Formula & Space group & System & Theory & Electronic density of states near the Fermi level (within about 0.2 eV) [states/eV per atom] & Largest on-site spin moment [Bohr magnetons] & E$_{strain}$ [meV per atom] & Stress along the uniaxial loading direction (positive for tension) [GPa] \\
\hline
tetragonal CrBaSb$_2$ & I4/mmm, tetragonal & -1.5% uniaxial strain along [001] & DFT (PBE) & 0.804 & 3.279 & 0.740 & -0.431 \\